| Compound | Case | Theory | Remark | Result |
|---|---|---|---|---|
| freestanding ZrO₂ membrane with (100) faces and 8 cation layers, derived from the tetragonal P42/nmc polymorph | indexed on a 3.6 × 3.6 × 5.2 Å cell, with 3 H2O taken up on each face per 37 Å² cell | one-shot HSE06 on r²SCAN+rVV10 orbitals and geometries | the same calculation in r2SCAN+rVV10 missed its lab check; rough, as the bare film leaves this phase | ΔE_ads per H₂O vs. the bare slab (exothermic if negative) -1.008 eV |
| unimolecular decomposition of AuCl(C₂H₄)(g) to Au(C₂H₄)(g) and Cl(g) | - | ωB97M-V//ωB97X-D3(BJ) | not checked against measurements | bond dissociation energy at 0 K 4.51 eV |
| (001)-oriented SrRuO₃/P4mm-BaTiO₃/SrRuO₃ heterostructure with SrO-terminated electrodes under short-circuit boundary conditions | 17 cation planes thick, ending in TiO2, at -0.6% biaxial strain, cubic perovskite SrRuO3 strained to fit the film, abrupt single-domain model | r²SCAN+rVV10 | this method missed its lab check; sensitive to spin; includes any change in the interface's bonding | Δφ_Bn on switching P from pointing toward the electrode to pointing away from it 0.89 eV; switching-induced shift of the electron injection barrier, extrapolated to a thick film (P away from minus toward the electrode) 1.36 eV; effective interfacial screening length 0.161 angstrom |
| neutral P atom interacting with a neutral Sn atom in vacuum | lowest electronic state found, head-on collision, by centre-of-mass energy | scalar-relativistic LDA | not checked against measurements | distance of closest approach at 1 eV 1.730 angstrom; distance of closest approach at 3 eV 1.668 angstrom; distance of closest approach at 10 eV 1.523 angstrom; distance of closest approach at 30 eV 1.311 angstrom; distance of closest approach at 100 eV 1.031 angstrom; distance of closest approach at 300 eV 0.797 angstrom |